Calculated properties

Within r2SCAN meta-GGA, a Ga atom (bonded to 4 O; 3.56 Å from the defect) at interstitial H (charge -1; as H on metal; nearest metals Ga at 1.9 Å, In at 1.9 Å, Ga at 3.0 Å, Ga at 3.2 Å and Ga at 3.5 Å) in amorphous In-Ga oxide (In:Ga = 1:5) (remark: not checked against measurements; a learned potential made the glass; usually not the lowest form at this charge; without the cell's charged background, about 0.2 eV higher per unit of positive charge; with the core hole its sign may differ) is found to have an initial-state Ga 1s core-level binding energy shift relative to the Ga average in the defect-free film of -0.15 eV and an initial-state Ga 1s core-level shift (CLS) from the same atom's binding energy in the pristine structure of 0.06 eV.
Within r2SCAN meta-GGA, a Ga atom (bonded to 4 O; 2.63 Å from the defect) at interstitial H (charge -1; as a hydroxyl; nearest metals Ga at 2.4 Å, Ga at 2.5 Å, Ga at 2.6 Å, Ga at 3.1 Å and Ga at 3.2 Å) in Ga-Zn-O in the amorphous phase (Ga:Zn at. ratio 5:1) (remark: not checked against measurements; a learned potential made the glass; metals trap two of the electrons; includes a lasting rearrangement of the glass; without the cell's charged background, about 0.2 eV higher per unit of positive charge; with the core hole its sign may differ) is found to have an initial-state Ga 1s core-level binding energy shift relative to the Ga average in the defect-free film of 0.18 eV and an initial-state Ga 1s core-level shift (CLS) from the same atom's binding energy in the pristine structure of 0.14 eV.
A Ga atom (neighbours O at 1.84, 1.89, 1.91 and 2.24 Å; H at 1.66 Å; nearest metal Ga at 2.98 Å; 1.66 Å from the defect) at an O vacancy holding one H (charge +1; as H on metal; the missing O was bonded to 2 In and 1 Ga; nearest metals Ga at 1.7 Å, In at 2.2 Å, In at 2.3 Å, In at 3.6 Å and In at 3.7 Å) in In-Ga-O in the amorphous phase (In:Ga at. ratio 1:1) was studied in r2SCAN meta-GGA (remark: not checked against measurements; a learned potential made the glass; without the cell's charged background, about 0.2 eV higher per unit of positive charge; with the core hole its sign may differ), where its initial-state Ga 1s core-level binding energy shift relative to the Ga average in the defect-free film equals 0.25 eV and its initial-state Ga 1s core-level shift (CLS) from the same atom's binding energy in the pristine structure equals 0.33 eV.
Within r2SCAN meta-GGA, a Ga atom (bonded to 4 O; 3.26 Å from the defect) at an O vacancy holding one H (charge +1; as H on metal; the missing O was bonded to 2 In, 1 Ga and 1 Zn; nearest metals Ga at 1.8 Å, Zn at 2.1 Å, In at 2.2 Å, In at 2.5 Å and In at 3.4 Å) in amorphous mixed oxide of indium, gallium and zinc in the atomic proportions 3:2:1 (remark: not checked against measurements; a learned potential made the glass; without the cell's charged background, about 0.2 eV higher per unit of positive charge; with the core hole its sign may differ) is found to have an initial-state Ga 1s core-level binding energy shift relative to the Ga average in the defect-free film of 0.08 eV and an initial-state Ga 1s core-level shift (CLS) from the same atom's binding energy in the pristine structure of 0.03 eV.
A Ga atom (bonded to 4 O; 3.91 Å from the defect) at an O vacancy (charge +2; the missing O was bonded to 1 In and 2 Ga; nearest metals In at 2.1 Å, Ga at 2.2 Å, Ga at 2.4 Å, Ga at 3.0 Å and Ga at 3.7 Å) in In-Ga-O in the amorphous phase (In:Ga at. ratio 1:2) was studied in r2SCAN meta-GGA (remark: not checked against measurements; a learned potential made the glass; includes a lasting rearrangement of the glass; without the cell's charged background, about 0.2 eV higher per unit of positive charge; with the core hole its sign may differ), where its initial-state Ga 1s core-level binding energy shift relative to the Ga average in the defect-free film equals -0.25 eV and its initial-state Ga 1s core-level shift (CLS) from the same atom's binding energy in the pristine structure equals 0.02 eV.
A Ga atom (bonded to 4 O; 3.70 Å from the defect) at interstitial H (charge -1; as a hydroxyl; nearest metals Ga at 2.4 Å, Zn at 2.5 Å, Zn at 3.1 Å, Ga at 3.1 Å and Zn at 3.2 Å) in Ga-Zn-O in the amorphous phase (Ga:Zn at. ratio 2:1) was studied in r2SCAN meta-GGA (remark: not checked against measurements; a learned potential made the glass; it may ionize in a larger cell; metals trap two of the electrons; without the cell's charged background, about 0.2 eV higher per unit of positive charge; with the core hole its sign may differ), where its initial-state Ga 1s core-level binding energy shift relative to the Ga average in the defect-free film equals -0.12 eV and its initial-state Ga 1s core-level shift (CLS) from the same atom's binding energy in the pristine structure equals -0.13 eV.
A Ga atom (bonded to 4 O; 3.28 Å from the defect) at an O vacancy holding one H (charge +1; as H on metal; the missing O was bonded to 2 Ga and 1 Zn; nearest metals Ga at 1.5 Å, Ga at 2.1 Å, Zn at 2.3 Å, Ga at 3.3 Å and Ga at 3.4 Å) in amorphous Ga-Zn oxide (Ga:Zn = 1:1) was studied in r2SCAN meta-GGA (remark: not checked against measurements; a learned potential made the glass; without the cell's charged background, about 0.2 eV higher per unit of positive charge; with the core hole its sign may differ), where its initial-state Ga 1s core-level binding energy shift relative to the Ga average in the defect-free film equals -0.01 eV and its initial-state Ga 1s core-level shift (CLS) from the same atom's binding energy in the pristine structure equals 0.04 eV.
Within r2SCAN meta-GGA, a Ga atom (with a share of the trapped electrons; neighbours O at 1.87, 1.87 and 1.88 Å; nearest metal In at 2.66 Å; 1.64 Å from the defect) at an O vacancy (charge 0; the missing O was bonded to 2 In and 2 Ga; nearest metals Ga at 1.6 Å, In at 1.8 Å, In at 2.5 Å, Ga at 2.8 Å and Zn at 2.9 Å) in amorphous mixed oxide of indium, gallium and zinc in the atomic proportions 2:3:1 (remark: not checked against measurements; a learned potential made the glass; with the core hole its sign may differ) is found to have an initial-state Ga 1s core-level binding energy shift relative to the Ga average in the defect-free film of 0.34 eV and an initial-state Ga 1s core-level shift (CLS) from the same atom's binding energy in the pristine structure of 0.53 eV.
Within r2SCAN meta-GGA, a Ga atom (neighbours O at 1.93, 1.96, 1.96, 2.01 and 2.23 Å; H at 1.64 Å; nearest metal Ga at 2.90 Å; 1.64 Å from the defect) at interstitial H (charge -1; as H on metal; nearest metals Ga at 1.6 Å, Ga at 2.0 Å, Ga at 2.7 Å, Ga at 2.9 Å and Ga at 2.9 Å) in amorphous form of Ga2O3 (remark: not checked against measurements; a learned potential made the glass; usually not the lowest form at this charge; without the cell's charged background, about 0.2 eV higher per unit of positive charge; with the core hole its sign may differ) is found to have an initial-state Ga 1s core-level binding energy shift relative to the Ga average in the defect-free film of -0.41 eV and an initial-state Ga 1s core-level shift (CLS) from the same atom's binding energy in the pristine structure of -0.58 eV.
Within r2SCAN meta-GGA, a Ga atom (bonded to 5 O; 3.64 Å from the defect) at an O vacancy holding one H (charge +1; as H on metal; the missing O was bonded to 1 In and 2 Ga; nearest metals Ga at 1.9 Å, In at 2.1 Å, Ga at 2.4 Å, Zn at 2.8 Å and In at 3.6 Å) in amorphous In-Ga-Zn oxide (In:Ga:Zn = 1:2:1) (remark: not checked against measurements; a learned potential made the glass; without the cell's charged background, about 0.2 eV higher per unit of positive charge; with the core hole its sign may differ) is found to have an initial-state Ga 1s core-level binding energy shift relative to the Ga average in the defect-free film of -0.23 eV and an initial-state Ga 1s core-level shift (CLS) from the same atom's binding energy in the pristine structure of 0.09 eV.
A Ga atom (bonded to 5 O; 3.47 Å from the defect) at an O vacancy holding two H (charge +2; as one H on metal and a hydroxyl; the missing O was bonded to 2 In and 2 Ga; nearest metals Ga at 1.9 Å, In at 2.2 Å, In at 2.3 Å, Ga at 3.3 Å and Ga at 3.5 Å) in In-Ga-O in the amorphous phase (In:Ga at. ratio 2:1) was studied in r2SCAN meta-GGA (remark: not checked against measurements; a learned potential made the glass; without the cell's charged background, about 0.2 eV higher per unit of positive charge; with the core hole its sign may differ), where its initial-state Ga 1s core-level binding energy shift relative to the Ga average in the defect-free film equals 0.04 eV and its initial-state Ga 1s core-level shift (CLS) from the same atom's binding energy in the pristine structure equals 0.04 eV.
Within r2SCAN meta-GGA, a Ga atom (bonded to 4 O; 3.20 Å from the defect) at an O vacancy with one H 2.9 Å away (charge -1; as H on metal; the missing O was bonded to 2 In, 1 Ga and 1 Zn; the metals nearest to the vacant site are Ga at 1.4 Å, In at 2.0 Å, In at 2.2 Å, Zn at 2.4 Å and Ga at 3.2 Å) in amorphous mixed oxide of indium, gallium and zinc in the atomic proportions 3:1:1 (remark: not checked against measurements; a learned potential made the glass; the structure isn't a minimum in HSE06; it may ionize in a larger cell; metals trap two of the electrons, and in HSE06 such forms are almost never as stable as charge +1; without the cell's charged background, about 0.2 eV higher per unit of positive charge; with the core hole its sign may differ) is found to have an initial-state Ga 1s core-level binding energy shift relative to the Ga average in the defect-free film of 0.05 eV and an initial-state Ga 1s core-level shift (CLS) from the same atom's binding energy in the pristine structure of -0.14 eV.
Within r2SCAN meta-GGA, a Ga atom (bonded to 4 O; 3.89 Å from the defect) at an O vacancy (charge 0; the missing O was bonded to 4 Zn; nearest metals Zn at 1.7 Å, Zn at 1.8 Å, Zn at 2.0 Å, Zn at 3.1 Å and Zn at 3.3 Å) in Ga-Zn-O in the amorphous phase (Ga:Zn at. ratio 1:2) (remark: not checked against measurements; a learned potential made the glass; with the core hole its sign may differ) is found to have an initial-state Ga 1s core-level binding energy shift relative to the Ga average in the defect-free film of -0.06 eV and an initial-state Ga 1s core-level shift (CLS) from the same atom's binding energy in the pristine structure of -0.16 eV.
Within r2SCAN meta-GGA, a Ga atom (bonded to 4 O; 3.57 Å from the defect) at an O vacancy holding one H (charge -1; as H on metal; the missing O was bonded to 3 In; nearest metals In at 1.7 Å, In at 1.8 Å, In at 2.2 Å, Zn at 3.1 Å and In at 3.2 Å) in amorphous form of InGaZnO4 (remark: not checked against measurements; a learned potential made the glass; it may ionize in a larger cell; metals trap two of the electrons, and in HSE06 such forms are almost never as stable as charge +1; without the cell's charged background, about 0.2 eV higher per unit of positive charge; with the core hole its sign may differ) is found to have an initial-state Ga 1s core-level binding energy shift relative to the Ga average in the defect-free film of -0.18 eV and an initial-state Ga 1s core-level shift (CLS) from the same atom's binding energy in the pristine structure of -0.22 eV.
Within r2SCAN meta-GGA, a Ga atom (bonded to 5 O; 2.53 Å from the defect) at interstitial H (charge +1; as a hydroxyl; nearest metals Ga at 2.5 Å, Ga at 2.5 Å, Ga at 2.8 Å, Ga at 2.8 Å and In at 3.0 Å) in amorphous In-Ga-Zn oxide (In:Ga:Zn = 1:4:1) (remark: not checked against measurements; a learned potential made the glass; without the cell's charged background, about 0.2 eV higher per unit of positive charge; with the core hole its sign may differ) is found to have an initial-state Ga 1s core-level binding energy shift relative to the Ga average in the defect-free film of -0.33 eV and an initial-state Ga 1s core-level shift (CLS) from the same atom's binding energy in the pristine structure of 0.16 eV.
Within r2SCAN meta-GGA, a Ga atom (bonded to 4 O; 3.21 Å from the defect) at an O vacancy holding one H (charge -1; as H on metal; the missing O was bonded to 4 Zn; nearest metals Zn at 1.6 Å, Zn at 1.8 Å, Zn at 2.1 Å, Zn at 2.3 Å and Zn at 3.1 Å) in Ga-Zn-O in the amorphous phase (Ga:Zn at. ratio 1:5) (remark: not checked against measurements; a learned potential made the glass; it may ionize in a larger cell; metals trap two of the electrons, and in HSE06 such forms are almost never as stable as charge +1; without the cell's charged background, about 0.2 eV higher per unit of positive charge; with the core hole its sign may differ) is found to have an initial-state Ga 1s core-level binding energy shift relative to the Ga average in the defect-free film of -0.27 eV and an initial-state Ga 1s core-level shift (CLS) from the same atom's binding energy in the pristine structure of 0.23 eV.
Within r2SCAN meta-GGA, a Ga atom (bonded to 4 O; 3.48 Å from the defect) at interstitial H (charge -1; as H on metal; nearest metals Zn at 1.7 Å, Zn at 1.8 Å, Zn at 1.9 Å, Ga at 3.5 Å and In at 3.5 Å) in amorphous mixed oxide of indium, gallium and zinc in the atomic proportions 2:1:3 (remark: not checked against measurements; a learned potential made the glass; usually not the lowest form at this charge; includes a lasting rearrangement of the glass; without the cell's charged background, about 0.2 eV higher per unit of positive charge; with the core hole its sign may differ) is found to have an initial-state Ga 1s core-level binding energy shift relative to the Ga average in the defect-free film of -0.27 eV and an initial-state Ga 1s core-level shift (CLS) from the same atom's binding energy in the pristine structure of 0.06 eV.
Within r2SCAN meta-GGA, a Ga atom (bonded to 4 O; 3.92 Å from the defect) at an O vacancy (charge 0; the missing O was bonded to 3 In; nearest metals In at 1.9 Å, In at 1.9 Å, In at 2.3 Å, Zn at 3.5 Å and Zn at 3.5 Å) in amorphous mixed oxide of indium, gallium and zinc in the atomic proportions 3:1:2 (remark: not checked against measurements; a learned potential made the glass; with the core hole its sign may differ) is found to have an initial-state Ga 1s core-level binding energy shift relative to the Ga average in the defect-free film of 0.42 eV and an initial-state Ga 1s core-level shift (CLS) from the same atom's binding energy in the pristine structure of 0.01 eV.
A Ga atom (bonded to 4 O; 3.49 Å from the defect) at an O vacancy (charge 0; the missing O was bonded to 3 Zn; nearest metals Zn at 1.6 Å, Zn at 1.7 Å, Zn at 2.1 Å, Zn at 3.0 Å and Zn at 3.0 Å) in amorphous mixed oxide of indium, gallium and zinc in the atomic proportions 1:1:4 was studied in r2SCAN meta-GGA (remark: not checked against measurements; a learned potential made the glass; with the core hole its sign may differ), where its initial-state Ga 1s core-level binding energy shift relative to the Ga average in the defect-free film equals -0.23 eV and its initial-state Ga 1s core-level shift (CLS) from the same atom's binding energy in the pristine structure equals 0.04 eV.
Within r2SCAN meta-GGA, a Ga atom (bonded to 4 O; 3.68 Å from the defect) at interstitial H (charge -1; as H on metal; nearest metals Zn at 1.7 Å, Zn at 1.7 Å, Ga at 2.6 Å, Ga at 3.0 Å and Zn at 3.6 Å) in amorphous mixed oxide of indium, gallium and zinc in the atomic proportions 1:3:2 (remark: not checked against measurements; a learned potential made the glass; usually not the lowest form at this charge; without the cell's charged background, about 0.2 eV higher per unit of positive charge; with the core hole its sign may differ) is found to have an initial-state Ga 1s core-level binding energy shift relative to the Ga average in the defect-free film of 0.04 eV and an initial-state Ga 1s core-level shift (CLS) from the same atom's binding energy in the pristine structure of 0.04 eV.
Within r2SCAN meta-GGA, a Ga atom (bonded to 4 O; 3.27 Å from the defect) at an O vacancy holding one H (charge +1; as H on metal; the missing O was bonded to 1 Ga and 3 Zn; nearest metals Zn at 1.6 Å, Ga at 2.3 Å, Zn at 2.5 Å, Ga at 3.0 Å and Zn at 3.2 Å) in amorphous In-Ga-Zn oxide (In:Ga:Zn = 1:3:6) (remark: not checked against measurements; a learned potential made the glass; without the cell's charged background, about 0.2 eV higher per unit of positive charge; with the core hole its sign may differ) is found to have an initial-state Ga 1s core-level binding energy shift relative to the Ga average in the defect-free film of -0.01 eV and an initial-state Ga 1s core-level shift (CLS) from the same atom's binding energy in the pristine structure of -0.06 eV.
Within r2SCAN meta-GGA, a Ga atom (bonded to 5 O; 3.72 Å from the defect) at interstitial H (charge +1; as a hydroxyl; nearest metals In at 2.7 Å, In at 2.7 Å, In at 2.8 Å, Ga at 3.1 Å and In at 3.5 Å) in amorphous In-Ga oxide (In:Ga = 3:1) (remark: not checked against measurements; a learned potential made the glass; without the cell's charged background, about 0.2 eV higher per unit of positive charge; with the core hole its sign may differ) is found to have an initial-state Ga 1s core-level binding energy shift relative to the Ga average in the defect-free film of 0.01 eV and an initial-state Ga 1s core-level shift (CLS) from the same atom's binding energy in the pristine structure of 0.03 eV.